DFT results

Q: What does r2SCAN+SOC give for In3Al4P4Sb3 (space group No. 160)?
A: The average DOS within approximately ±0.4 eV of the Fermi level is 0.093 states/eV per atom.

Q: What does PET-MAD-S 1.6 (machine-learned potential) give for InGeI2Br (space group No. 8) (remark: without LO-TO splitting)?
A: The highest phonon wavenumber at q = 0 (without LO–TO splitting) is 187 1/cm.

Q: What does DFT-PBEsol give for TiNbSi2As2 (space group No. 99)?
A: The bulk resistivity × MFP, basal plane is 15.49 10⁻¹⁶ Ω m², the ρ × λ parallel to the c axis is 51.14 10⁻¹⁶ Ω m², the Hill-averaged Poisson ratio is 0.207, the polycrystalline longitudinal elastic wave velocity v_l is 6.968 km s⁻¹, the shear sound speed (polycrystalline) is 4.234 km s⁻¹ and the Θ_D (elastic) is 557.7 K.

Task: estimate the DFT-r2SCAN result for LaY4Cu (space group No. 123).
Answer: V/N 29.9 Å³/atom

Q: What does DFT-PBEsol give for Cs2KLa3Te6 (space group No. 12)?
A: The lowest ω_opt(Γ) (< 0 if imaginary) is 46.42 1/cm, the direction-averaged optical dielectric constant is 6.353 and the long-wavelength index of refraction (isotropic average) is 2.521.

Q: What does DFT-HSE06 give for GeSi2 (space group No. 141) (at 0.5 GPa)?
A: The theoretical lowest direct band-gap energy E_dir is 1.075 eV.

Q: What does DFT-r2SCAN give for TiAl3-type VPt3 (+1% biaxial strain in the (100) plane)?
A: The average DOS within approximately ±0.2 eV of the Fermi level is 0.757 states/eV per atom, the mean Fermi velocity ⟨v_F⟩ is 4.033 10⁵ m/s, the spin polarisation of the electronic states near the Fermi level is 42.24 %, the highest spin magnetic moment among all atomic sites is 1.341 Bohr magnetons, the strain energy per atom is 3.087 meV atom⁻¹ and the average in-plane stress (σ_xx + σ_yy)/2 (tensile > 0) is 3.275 GPa.
In experiments on unstrained VPt3 (phase not stated), the ordered moment is 1 μB (for V, 1.7 K, atomically ordered).

Q: What does MACE-MPA-0 (machine-learned potential) give for ZnSi (space group R-3m)?
A: The V/N is 15.1 Å³/atom.

Task: estimate the DFT (LDA) result for NbRh4Al5 (space group No. 123).
Answer: average DOS within approximately ±0.2 eV of the Fermi level 0.301 states/eV per atom

Q: What does DFT-r2SCAN give for NaCaCO3F (space group No. 187)?
A: The heat of formation is -2.57 eV atom⁻¹.

Task: estimate the TPSS result for Au2CdSiSe3Te (space group No. 8) (remark: doubtful: it includes the strain energy of another functional's geometry).
Answer: heat of formation -0.14 eV atom⁻¹

Task: estimate the PET-MAD-S 1.6 (machine-learned potential) result for Al5N2As3 (space group No. 44) (on the lattice of Ga5N2As3) (remark: without LO-TO splitting).
Answer: highest phonon wavenumber at q = 0 (without LO–TO splitting) 678 1/cm

Task: estimate the HSEsol result for BaSrPtI (space group No. 11) (remark: without LO-TO splitting).
Answer: highest phonon wavenumber at q = 0 (without LO–TO splitting) 135 1/cm

Q: What does DFT-r2SCAN give for LiTlCl2 (space group No. 63)?
A: The V/N is 25.7 Å³/atom.

Task: estimate the PET-OMAD-S (machine-learned potential) result for Ba2P (space group No. 225).
Answer: G_VRH 16.30 GPa, Hill Young's modulus E_H 42.36 GPa, C11 65.79 GPa, C12 19.88 GPa, C44 12.93 GPa and Hill-averaged Poisson ratio 0.299

Task: estimate the HISS result for delta-Al3Ni2.
Answer: average DOS within approximately ±0.2 eV of the Fermi level 0.194 states/eV per atom